Computed values

Formula & Case & Theory & Remark & Result \\
\hline
complex of Ti(CH$_3$)$_3$Br with Al(CH$_3$)$_2$Br formed when Ti(CH$_3$)$_2$Br$_2$ and Al(CH$_3$)$_3$ exchange ligands in the gas phase & S = 0 & ωB97X-D3(BJ) & - & Al-Br distance (bond that the reaction forms) 2.42 Å; Al-Br Mayer bond order (bond that the reaction forms) 0.63 \\
CF$_3$CO(ads) → CCF$_3$(ads) + O(ads) on the Ir(100) surface & - & rev-vdW-DF2 & not checked against measurements & reaction energy (each species adsorbed separately) -0.25 eV \\
α-gallium sesquioxide & carbon dopant on an oxygen site & DD-RSH-CAM & an unsure finite-size correction; the host's gap may be too wide & transition level above valence band (+6/+4) 3.24 eV; transition level below conduction band (+6/+4) 2.66 eV \\
amorphous oxide with a metal composition of In:Ga:Zn = 1:2:1 & O atom (neighbours Ga at 1.88 Å (which has 3 O), Zn at 1.89 Å (4 O), In at 2.12 Å (5 O); 3.48 Å from the defect) at an O vacancy holding one H (charge -1; as H on metal; the missing O was bonded to 1 In and 2 Ga; nearest metals Ga at 1.7 Å, Ga at 2.1 Å, Ga at 2.5 Å, In at 3.2 Å and In at 3.4 Å) & r2SCAN ΔSCF & not checked against measurements; a learned potential made the glass; metals trap two of the electrons, and in HSE06 such forms are almost never as stable as charge +1; includes a lasting rearrangement of the glass; without the cell's charged background, about 0.2 eV higher per unit of positive charge & core-level O 1s binding-energy shift (relative to its element's mean in the defect-free film) -0.94 eV \\